Task: estimate the DFT (r2SCAN) result for TaNiPd$_2$ (I4/mmm, no. 139).
Answer: density of states at the Fermi level with spin-orbit coupling 0.38 per eV per atom

Task: estimate the DFT (r2SCAN) result for TaTcSi (P$\bar{6}$2m, no. 189).
Answer: density of states at the Fermi level with spin-orbit coupling 0.67 per eV per atom

Task: estimate the r²SCAN+rVV10 result for NbI$_5$Br (Cm, no. 8).
Answer: density of states at the Fermi level with spin-orbit coupling 0.09 per eV per atom

Q: What does DFT (r2SCAN) give for La2AuAl7 (P4mm)?
A: The density of states at the Fermi level with spin-orbit coupling is 0.24 per eV per atom.

Task: estimate the DFT (r2SCAN) result for Ba2AlSn2 (Ibam).
Answer: density of states at the Fermi level with spin-orbit coupling 0.52 per eV per atom

Q: What does DFT (r2SCAN) give for Zr$_{10}$BSb$_6$ (P$\bar{3}$1m, no. 162)?
A: The density of states at the Fermi level with spin-orbit coupling is 0.51 per eV per atom.

Task: estimate the DFT (r2SCAN) result for Y$_2$Au$_3$Al$_5$ (Cmc2$_1$, no. 36).
Answer: density of states at the Fermi level with spin-orbit coupling 0.29 per eV per atom

Q: What does DFT (r2SCAN) give for BaPtIn4 (Pmma)?
A: The density of states at the Fermi level with spin-orbit coupling is 0.28 per eV per atom.